DFT results

| Formula | Case | Method | Remark | Result |
|---|---|---|---|---|
| amorphous InGaZnO_x (In/Ga/Zn molar ratio 1/3/6) | Zn atom (bonded to 4 O at 1.90 to 2.12 Å), quenched, defect-free, sample ID 7 | r²SCAN with semicore states | such values missed their lab check; a learned potential made the glass; the sign means little, as η is near 1 | ⁶⁷Zn NQCC (C_Q) -24.2 MHz |
| amorphous InGaZnO_x (In/Ga/Zn molar ratio 1/1/4) | Zn atom (with a share of the trapped electrons; neighbours O at 1.86 and 2.01 Å; H at 2.00 Å; nearest metal In at 2.57 Å; 2.0 Å from the defect) at an O vacancy holding one H (charge -1; as H on metal; the missing O was bonded to 1 In and 3 Zn; nearest metals Zn at 1.7 Å, Zn at 1.9 Å, Zn at 2.0 Å, In at 2.4 Å and Zn at 3.6 Å) | DFT-r2SCAN | such values missed their lab check; a learned potential made the glass; it may ionize in a larger cell; metals trap two of the electrons, and in HSE06 such forms are almost never as stable as charge +1; includes a lasting rearrangement of the glass | ⁶⁷Zn NQCC (C_Q) -29.1 MHz; asymmetry ηQ of the quadrupole coupling tensor 0.71 |